Calculated properties

clean bixbyite In2O3(111) surface, surface In atom (bonded to 5 O, and to O of the adsorbate; 0.9 Å below the adsorbate-free surface's top heavy atom) beside intact adsorbed acetic acid, θ = 0.56 nm⁻² by r²SCAN+rVV10 (remark: at best metastable, as a reacted form is lower) => shortest In-O bond distance 2.14 Å, max. In-O bond distance 2.41 Å, substrate–adsorbate bond distance d(In–O) 2.09 Å